According to DFT-HSE06, La on Hf's site next to a vacancy of O in monoclinic HfO2 (space group P21/c) (on the O site with 3 Hf neighbours at a mean 2.08 Å, net spin 1 μB at charge +2 and 0 μB at charge +1) (remark: the host also self-traps holes; from an extrapolated curve; such barriers missed their lab check, and real ones can be far lower) has a classical capture barrier from the configuration-coordinate curves (hole capture at charge +1) of 0.22 eV and a Marcus capture barrier (hole capture at charge +1) of 0.24 eV.